{"formula": "SrAcFeO₄", "sg": "I4mm", "case": "Co incorporated on the Fe sublattice (CoFe), 1 in 5", "xc": "HSE", "total spin magnetic moment of the cell [μB]": 20, "maximum local spin moment [μB]": 4.092}
{"formula": "ordered In₀.₂Al₀.₈Sb", "sg": "Imm2", "xc": "evGW0@r2SCAN", "median of the energy distribution of optical transitions [eV]": 4.075}
{"formula": "LaYOs₄", "sg": "F4̄3m", "case": "Lu incorporated on the Y sublattice (LuY), 1 in 4", "xc": "MACE-MPA-0 (machine-learned potential)", "energy of substitution [eV]": -0.1}
{"formula": "AsS₂", "sg": "C2", "case": "sheet, 3 layers", "xc": "rVV10", "electron effective mass m* [mₑ]": 0.61}
{"formula": "ordered Cu₃In₀.₅Ga₀.₅", "sg": "P6̄m2", "case": "neutral In-on-Cu antisite defect (InCu) (site 2 of 2), 24-atom cell", "xc": "r2SCAN-L", "electronic DOS in a window of about ±0.4 eV centered on the Fermi energy [states/eV per atom]": 0.298}
{"formula": "BaI₄(100) surface", "sg": "P1̄", "case": "23.0 Å film", "xc": "HISS", "ionization potential [eV]": 6.8}
{"formula": "Ca₃Ni₄In₄", "case": "(001) film, about 8 Å thick (on the ordered crystal's own axes)", "xc": "GGA-PBEsol", "lattice parameter a [Å]": 7.690, "average nearest-neighbour interatomic distance [Å]": 2.652, "out-of-plane distance between the outermost atoms [Å]": 7.105}
{"formula": "Sn₇Si₅", "sg": "Pm", "case": "Mn incorporated on the Si sublattice (MnSi) (site 4 of 5), 1 in 10", "xc": "GGA-PBEsol", "remark": "doubtful: the moment doesn't fit the electron count, so bands are partly filled on this k-mesh", "total spin magnetic moment of the cell [μB]": 3.594, "maximum local spin moment [μB]": 3.438}
{"formula": "PtPd3", "sg": "I4/mmm", "case": "(100) surface, 7.8 Å film", "xc": "HSE", "theoretical band gap [eV]": 0.0}
{"formula": "InAsS₃", "case": "Si incorporated on the As sublattice (SiAs) in a sheet, 1 in 4", "xc": "HSE", "remark": "doubtful", "work function [eV]": 5.2}
{"formula": "Co₂Ge₃", "sg": "C2/c", "xc": "r²SCAN", "electronic DOS in a window of about ±0.2 eV centered on the Fermi energy [states/eV per atom]": 0.393}
{"formula": "Sc₃Pd₂", "sg": "R3̄", "case": "neutral vacant Pd site (VPd), 30-atom cell, Sc-rich", "xc": "GGA-PBEsol", "E_form [eV]": 0.5}